NiBiSe, slab cut parallel to the (001) plane, about 9 Å thick; BEEF-vdW; work function φ: 4.4 eV
Ta4W (I4/m), (100) surface, 10.9 Å film; rVV10; work function φ: 4.3 eV
Au4Cu2Zn3, slab cut parallel to the (001) plane, about 12 Å thick (on the ordered crystal's own axes), with Ag for the outermost Au; r²SCAN; work function φ: 4.2 eV
TiAuZn2 (Fm-3m), (110) surface, 8.7 Å film; GGA-PBEsol; work function φ: 4.5 eV